Simulation summary

| Compound | Method | ΔE of the hop [eV] | Migration energy barrier [eV] |
|---|---|---|---|
| C migration along O-Si⁴⁺-O at the Si(110)/SiO2 interface under -0.1% strain (model A, around site 8, Si-O-Si angles 129° and 153°) | PET-MAD (a learned potential) | -0.165 | 1.81 |
| S hopping along Si⁰-Si²⁺-O at a Si(001)/SiO2 interface, model A (entry 55: Si-Si 2.37 Å, Si-O-Si 148°) | r²SCAN (VASP, relaxed, test path: True) | 2.61 | 3.72 |
| O hopping along O-Si³⁺-O in amorphous SiO2 with an oxygen vacancy (around 1: Si-O-Si 115° and 127°) | PET-MAD (a learned potential) | 0.0629 | 1.23 |
| O migration along CH2–Si⁴⁺–CH2 (each CH2 substituting for O) at the Si(001)/SiO2 interface under +7.0% strain (model A, around site 10, Si–O–Si angles 134° and 118°) | PET-MAD (a learned potential) | -0.411 | 3.92 |